compound  symmetry  system  functional  surface energy [J m-2]
SrSn2Se3  No. 26  (0 1 0) face, film thickness 11.0 Å  DFT-r2SCAN  0.3